Computed values

[HSE06 on r²SCAN geometries] a-InGaZnO4, O atom (bonded to 1 In, 1 Ga and 1 Zn; 2.63 Å from the defect) at interstitial H (charge -1; as H on metal; nearest metals Ga at 1.8 Å, In at 2.0 Å, Zn at 2.3 Å, Ga at 2.9 Å and In at 3.2 Å) (remark: such values missed their lab check; a learned potential made the glass; usually not the lowest form at this charge; includes a lasting rearrangement of the glass): ¹⁷O quadrupole coupling constant (C_Q) = 5.52 MHz